formula	case	functional	remark	result
amorphous SiO2 with 4.1 OH per nm²	reaction [C5H9O2]* + Hf(NMe2)4 → NMe2* + [C5H9O2]Hf(NMe2)3 (Hf(NMe2)4 = tetrakis(dimethylamido)hafnium) at a full inhibitor layer of pivalic acid (bound by tBuCOOH + OH* → C5H9O2* + H2O; 2.8 per nm²), less one molecule per cell,, 1.45 nm² cell	ωB97M-V//r2SCAN+rVV10	not checked against measurements; one patch of a glass that a learned potential made; the separated products may be too high; the slab has a lower form	reaction energy (from the separated reactants to the separated products) -0.69 eV
cyclo[C(CH₃)(SiH)CHCHCHCH]* → MeCp* + SiH* on Si-terminated PtSi(011) (b < a < c)	-	r2SCAN+rVV10//rev-vdW-DF2	not checked against measurements	reaction energy (each species adsorbed separately) 0.11 eV
dissociation of adsorbed CH₂ into CH* and H* on Si-terminated t-MoSi₂(112) (tetragonal)	-	r2SCAN+rVV10//rev-vdW-DF2	not checked against measurements; the surface itself rearranges	reaction energy (each species adsorbed separately) -0.36 eV
a-Hf₂Si₂O₅N₂	reaction Hf-N + HF → Hf-F + H-N of one molecule with one Hf-N bond, lowest found in a search over such bonds	r2SCAN on r2SCAN+rVV10 geometries	the same calculation in r2SCAN+rVV10 missed its lab check on reaction energies; a learned potential made the glass; the search is unsure in glasses with a metal; the attacked bond doesn't fully break	reaction energy (from the free gas and the empty glass, negative if favourable) -1.98 eV
the reaction CH3C* → CH3* + C* on Hf/N-terminated HfN(100)	-	optB88-vdW//rev-vdW-DF2	not checked against measurements; the program warned about an electronic state	reaction energy (each species adsorbed separately) -0.27 eV
SiH₃I(a) → SiH₃(a) + I(a) step on the C49-TiSi₂(021) slab terminated by Si (bulk cell with a < c < b)	-	optB88-vdW//rev-vdW-DF2	not checked against measurements	reaction energy (each species adsorbed separately) -1.54 eV
CH₃CHCH* dissociation to CH₂CHCH* + H* on Si-terminated IrSi(011) (cell axes ordered b < a < c)	-	rev-vdW-DF2	not checked against measurements	reaction energy (each species adsorbed separately) -0.21 eV
amorphous Si3N4 with 4.3 NH2 and 4.3 NH per nm²	reaction C5H7O2* + H2O → Hacac + OH* at a full inhibitor layer of acetylacetone (enol) (bound by Hacac + NH2* → C5H7O2* + NH3; 3.4 per nm²), 1.16 nm² cell	HSE06-D3(BJ)//r2SCAN+rVV10	r2SCAN+rVV10 missed its lab check on layers' densities and losses; its edge-sharing tetrahedra may be unusually reactive; one patch of a glass that a learned potential made; the slab has a lower form	reaction energy (from the separated reactants to the adsorbed products) -0.81 eV; reaction energy (from the separated reactants to the separated products) -0.24 eV; desorption energy of the gaseous product 0.57 eV
Nb(110) + 0.8 Br nm⁻² (terrace)	etch step *NbBr4 + *Br → NbBr5(g) (the Nb is an adatom, and takes Br from the terrace), 1.23 nm² cell	rev-vdW-DF2//r2SCAN+rVV10	not checked against measurements	reaction energy (to the separated products) 7.58 eV
Re(0001) + 3.8 O nm⁻² (terrace)	etch step *ReO + *O → ReO2(g) (the Re is an adatom, and takes O from the terrace), 1.05 nm² cell	rev-vdW-DF2//r2SCAN+rVV10	not checked against measurements	reaction energy (to the adsorbed products, before desorption) 0.19 eV; reaction energy (to the adsorbed product in its lowest form found) -0.29 eV
dissociation step *CH₂C(CH)O → *CH₂CO + *CH on the (111) facet of Ir	-	RPBE//rev-vdW-DF2	not checked against measurements	reaction energy (each species adsorbed separately) -0.53 eV
*CCHCHCC → *CHCHCC + *C on β-Mo₂N(001) (Mo/N-terminated)	-	rev-vdW-DF2	not checked against measurements	reaction energy (each species adsorbed separately) -0.51 eV
amorphous SiCN:H dielectric whose H atomic fraction is 39% (represented by Si₃₆N₂₂C₂₈H₅₄)	reaction Si-H + HF → Si-F + H2 of one molecule with one Si-H bond, at one 1.49 Å bond picked as typical, with the attacked Si bonded to 1 H and 3 C, and the leaving H to 1 Si	r2SCAN+rVV10	this method missed its lab check on reaction energies; the glass is a bond-switching model	reaction energy (from the free gas and the empty glass, with the by-product removed to the gas, negative if favourable) -1.51 eV
amorphous HfO2 with 6.7 OH per nm²	reaction [C2H3O2]* + HfCp2Me2 → Me* + [C2H3O2]Hf(C5H5)2Me* (HfCp2Me2 = bis(cyclopentadienyl)dimethylhafnium) at a full inhibitor layer of acetic acid (bound by AcOH + OH* → C2H3O2* + H2O; 6.7 per nm²), less one molecule per cell,, 1.19 nm² cell	ωB97M-V//r2SCAN+rVV10	not checked against measurements; one patch of a glass that a learned potential made	reaction energy (from the separated reactants to the adsorbed products) 0.33 eV
Langmuir–Hinshelwood step Co(CH₂CHCH₂)* + H* → Co* + CH₃CHCH₂* on Si-terminated CoSi₂(111)	-	rev-vdW-DF2	this method puts whole depositions too far uphill	reaction energy (each species adsorbed separately) 0.64 eV
dissociation of adsorbed SiH₂I into adsorbed SiHI and adsorbed H on the Ru/Si-terminated (110) surface of CsCl-type RuSi	-	rev-vdW-DF2	not checked against measurements	reaction energy (each species adsorbed separately) 0.25 eV